formula; system; method; remark; transition level above valence band of monoclinic HfO2 (+2/0) [eV]
O vacancy near the interface between monoclinic HfO₂(001) and amorphous SiO₂, HfO₂ on top; 2.0 Å into the a-SiO₂ from interface 1; DFT (r2SCAN); "one site in one model; a nearby site is lower; a lower state of another sort isn't counted; the same calculation in HSE06 missed its lab check"; 3.36